DFT results

PET-OMat-S (machine-learned potential) gives Pt7Mg (Fm-3m) an average volume per atom of 16 Å³ per atom.
GAM gives rhombohedral Cd4 Hg1 S1 Te4 (R3m) (remark: without LO-TO splitting) a maximum zone-center phonon frequency (no LO-TO splitting) of 234 cm^-1.
PBEsol predicts that TiIrRhIn (I-4m2) has a density of states N(E) averaged over approximately E_F ± 0.2 eV of 0.301 states/eV per atom, a mean Fermi velocity ⟨v_F⟩ of 6.320 10⁵ m/s, a G_VRH of 90.85 GPa, a Hill-averaged Young's modulus of 239.1 GPa, a single-crystal elastic constant C11 of 294.7 GPa and a single-crystal elastic constant C12 of 167.4 GPa.
PBEsol gives orthorhombic ordered CsCl0.2I0.8 (Immm) (using the Rb5ClI4 cell parameters) a frequency of the lowest Γ-point optical mode (negative values denote imaginary frequencies) of 10.91 cm^-1, a direction-averaged optical dielectric constant of 3.108 and a directionally averaged long-wavelength refractive index of 1.763.
SCAN predicts that cubic Li3 Tl1 (Fm-3m) has a density of states N(E) averaged over approximately E_F ± 0.2 eV of 0.361 states/eV per atom and a mean Fermi velocity ⟨v_F⟩ of 9.056 10⁵ m/s.
HSE06 gives tetragonal Ni8 Re1 (I4/mmm) a formation energy per atom of 0.2 eV atom⁻¹.
HISS predicts that hexagonal Mo2 P3 (P-6m2) (biaxial ε_∥ = +2.25%, (0001) plane) (remark: without LO-TO splitting) has a maximum zone-center phonon frequency (no LO-TO splitting) of 603 cm^-1.
HSE12s predicts that monoclinic Ag3 Cd1 Pt6 (Pm) (biaxial ε_∥ = +2.25%, (010) plane) has a density of states N(E) averaged over approximately E_F ± 0.2 eV of 0.423 states/eV per atom and an average in-plane stress (tensile positive) of 6.965 GPa.
RPA@PBEsol predicts that hexagonal Fe1 Ni5 (P-62m) (remark: doubtful: it includes the strain energy of another functional's geometry) has a formation energy per atom of -0.1 eV atom⁻¹.
HSE06 predicts that tetragonal Al1 Ni1 Rh2 (P4/mmm) (remark: doubtful: a missing or small moment may come from starting with too little spin, or none) has a density of states N(E) averaged over approximately E_F ± 0.4 eV of 0.553 states/eV per atom and a highest Γ-point phonon frequency of the simulation cell of 354.5 cm^-1.
PBEsol predicts that trigonal Ag2 Al7 (P-31m) has an average volume per atom of 16 Å³ per atom.
LDA predicts that AgHfZn4 (P6/mmm) has a formation energy per atom of -0.2 eV atom⁻¹.